First-principles data

| Compound | Symmetry | Case | Theory | Energy of formation [eV/atom] |
|---|---|---|---|---|
| CoNiTe4 | P-3m1 | 1/1 SL | AM05 | -0.1 |